Relaxed structures from a DFT study of the etch step *AlCl + *OH + HF(g) + HF(g) → *AlCl-F + HF(g) + H2O(g) (HF turning OH into H2O, with a second HF as the proton's relay) on chlorinated α-Al2O3(0001), with 5.1 terminal Cl and 5.1 bridging OH per nm²

They can include metastable forms, forms that only their symmetry keeps from distorting, and reference structures, such as a clean host or a free molecule. Many lattices were held, and may come from another functional. Learned potentials proposed many of the starting structures, and made any amorphous part.

A slab (56 Al, 14 Cl, 1 F, 13 H and 83 O atoms), relaxed in r2SCAN+rVV10 with the first 49 atoms held:
167
Lattice="12.5758 0 0 -6.2879 10.891 0 0 0 27.5" pbc="T T F"
Cl 7.958 1.451 6
Cl 3.473 2.996 6
Cl -1.035 4.543 6
Cl 7.07 6.114 6
Cl 2.557 7.667 6
Cl -1.926 9.218 6
Cl 6.163 10.778 6
H 1.761 1.189 7.833
H 9.84 2.75 7.829
H 5.354 4.301 7.833
H 0.86 5.86 7.831
H -3.632 7.416 7.831
H 4.453 8.972 7.831
H -0.038 10.528 7.832
Al 7.937 1.525 8.087
Al 3.446 3.079 8.087
Al -1.046 4.635 8.087
Al 7.04 6.192 8.087
Al 2.547 7.748 8.087
Al -1.944 9.303 8.087
Al 6.141 10.86 8.087
O 1.212 1.088 8.631
O 9.296 2.645 8.631
O 4.805 4.2 8.631
O 0.312 5.756 8.629
O -4.177 7.312 8.631
O 3.905 8.868 8.629
O -0.585 10.424 8.63
O 10.987 0.624 8.8
O 3.785 1.535 8.829
O 6.496 2.179 8.801
O -0.706 3.09 8.828
O 2.005 3.735 8.8
O 7.377 4.646 8.828
O -2.487 5.291 8.801
O 2.886 6.202 8.827
O 5.598 6.847 8.8
O -1.605 7.758 8.828
O 1.106 8.403 8.801
O 6.479 9.314 8.828
O -3.385 9.959 8.801
O 1.988 10.87 8.827
Al 5.338 1.126 9.641
Al 0.847 2.682 9.64
Al 8.931 4.238 9.641
Al 4.44 5.794 9.639
Al -0.051 7.349 9.64
Al -4.543 8.906 9.64
Al 3.542 10.462 9.64
Al 2.734 0.52 9.986
Al 10.82 2.076 9.983
Al 6.325 3.633 9.981
Al 1.834 5.188 9.983
Al -2.656 6.744 9.985
Al 5.43 8.299 9.984
Al 0.937 9.854 9.984
O 4.309 0.079 10.879
O 6.745 0.548 10.908
O 9.612 0.961 10.915
O -0.184 1.635 10.88
O 2.252 2.102 10.909
O 5.119 2.52 10.923
O 7.9 3.192 10.872
O 10.339 3.66 10.908
O 0.626 4.075 10.922
O 3.408 4.748 10.874
O 5.845 5.215 10.908
O 8.711 5.631 10.922
O -1.083 6.304 10.879
O 1.353 6.77 10.909
O 4.218 7.188 10.922
O 7.003 7.858 10.879
O -3.136 8.326 10.912
O -0.272 8.744 10.923
O 2.513 9.413 10.876
O 4.95 9.881 10.91
O -4.762 10.298 10.923
Al 12.564 0.003 11.738
Al 8.074 1.561 11.717
Al 3.575 3.116 11.733
Al -0.912 4.673 11.737
Al 7.171 6.226 11.734
Al 2.677 7.783 11.737
Al -1.81 9.339 11.74
Al 5.405 1.031 12.242
Al 0.913 2.584 12.242
Al 9.001 4.14 12.238
Al 4.502 5.705 12.234
Al 0.014 7.255 12.242
Al -4.472 8.809 12.244
Al 3.614 10.36 12.237
O 8.356 0.061 13.044
O 3.865 1.63 13.05
O 11.223 0.486 13.066
O 1.087 0.953 13.102
O 6.739 2.05 13.066
O 9.179 2.497 13.073
O -0.628 3.182 13.057
O 2.235 3.6 13.065
O 4.666 4.073 13.087
O 7.459 4.732 13.05
O -2.255 5.155 13.067
O 0.181 5.622 13.099
O 2.963 6.293 13.051
O 5.835 6.709 13.064
O 8.274 7.174 13.104
O -1.523 7.852 13.06
O 1.341 8.267 13.067
O 3.781 8.731 13.1
O 6.563 9.403 13.057
O -3.148 9.824 13.069
O -0.707 10.291 13.098
Al 2.666 0.514 14.009
Al 10.743 2.07 13.994
Al 6.222 3.636 13.97
Al 1.753 5.18 13.998
Al -2.73 6.736 14.006
Al 5.355 8.291 14.001
Al 0.86 9.847 14.003
Al 8.146 1.446 14.291
Al 3.642 3.02 14.33
Al -0.857 4.574 14.334
Al 7.243 6.131 14.33
Al 2.751 7.683 14.333
Al -1.742 9.254 14.34
Al -6.232 10.8 14.334
O 9.68 1.063 15.144
O 5.207 2.625 15.132
O 4.305 7.263 15.148
O 6.995 0.433 15.179
O 2.486 1.972 15.178
F 7.825 3.051 15.247
O -2.025 3.525 15.179
O 0.697 4.164 15.151
O 6.098 5.065 15.168
O 8.785 5.701 15.163
O 1.588 6.636 15.175
O -2.9 8.194 15.184
O -0.189 8.836 15.157
O 5.179 9.751 15.177
O -4.682 10.389 15.156
O 3.277 4.612 15.343
O -1.22 6.17 15.343
O 6.872 7.722 15.345
O 2.382 9.28 15.347
O -2.091 10.86 15.33
O -0.319 1.503 15.35
Al 5.571 1.112 15.914
Al 1.043 2.622 15.894
Al 9.1 4.154 15.915
Al 4.652 5.715 15.887
Al 0.144 7.285 15.89
Al -4.345 8.845 15.899
Al 3.735 10.407 15.888
H -1.763 6.062 16.145
H 1.837 9.173 16.149
H 11.717 1.393 16.155
H 2.742 4.502 16.151
H 6.335 7.611 16.152
H -2.6 10.754 16.155
Cl 5.375 1.055 17.988
Cl 1.034 2.713 17.977
Cl 9.031 4.139 17.986
Cl 4.627 5.787 17.97
Cl 0.116 7.334 17.975
Cl -4.402 8.889 17.983
Cl 3.718 10.504 17.971
